Simulation summary

Formula & Case & Method & Remark & Binding energy E$_b$ of the oxygen 1s level with respect to the Fermi energy after calibration to one experimental line [eV] \\
\hline
(0001) face of ruthenium with 25% of its hcp hollows filled by oxygen in a 2×2 superstructure & surface O atom (bonded to 3 Ru, and to Si of the adsorbate; 0.4 Å above the adsorbate-free surface's top heavy atom) beside the adsorbed product of the step SiMe3(NMe2) → SiMe3* + NMe2*, coverage 0.99 × 10¹⁴ cm⁻² & r2SCAN ΔSCF on r2SCAN+rVV10 geometries & its lab check passed, but had no case like this; the product may have lower forms & 530.75 \\
clean NiAl(110) surface & O atom (bonded to H and C, and to Al of the surface) of intact adsorbed CF3COOH, coverage 1.08 × 10¹⁴ cm⁻² & RPBE ΔSCF on r2SCAN+rVV10 geometries & its lab check passed, but had no case like this & 532.90 \\